B20 CoSi, -2.4% uniaxial strain along [110]; HSE12s; volume: 10.1 Å³/atom